| Crystal | System | Theory | Angle O-Ru-O [deg] |
|---|---|---|---|
| gaseous Ru(NH2)(hfac)(CO)2⁺ | doublet, cation of: amidodicarbonyl(hexafluoroacetylacetonato)ruthenium | ωB97X-D3(BJ) | 89 |